Simulation summary

| formula | space group | functional | cell volume per atom [Å³ per atom] |
|---|---|---|---|
| ThB2C | Cmmm | r²SCAN+rVV10 | 12.6 |